Computed values

Task: estimate the r2SCAN result for the InKTe2 (110) surface in I4/mcm, #140 (remark: may be polar).
Answer: surface formation energy 0.64 J m⁻²